Simulation summary

Calculations on HfNb2CN2 (I4mm) with MACE-MPA-0 (machine-learned potential) yield a B0 of 297 GPa.
Calculations on tetragonal HfZrGe2 (#123) with PET-OMAD-S (machine-learned potential) yield a B0 of 116 GPa.
With DFT-PBEsol, we obtain for Sn7S2Se2Te3 (R-3m) a B0 of 53 GPa.
With DFT (r2SCAN), we obtain for monoclinic Ba2SeS2 (#12) a B0 of 42 GPa.
Calculations on In6As5Sb (P3m1) with DFT-PBEsol yield a B0 of 53 GPa.
Calculations on cubic Ba3PtN (#221) with DFT-PBEsol yield a B0 of 41 GPa.
With PET-OMat-S (machine-learned potential), we obtain for In4GaBAs6 (C222) a B0 of 56 GPa.
Calculations on tetragonal CrMoCo8 (#83) with PET-OMat-S (machine-learned potential) yield a B0 of 161 GPa.
Calculations on orthorhombic IrAgCu2Al4 (#35) with PET-OMat-S (machine-learned potential) yield a B0 of 134 GPa.
With DFT-PBEsol, we obtain for monoclinic Ta3Ge5As (#5) a B0 of 163 GPa.
Calculations on TiPt2 (Cmcm) with DFT-PBEsol yield a B0 of 229 GPa.
Calculations on HfVCN (P-6m2) with DFT-PBEsol yield a B0 of 284 GPa.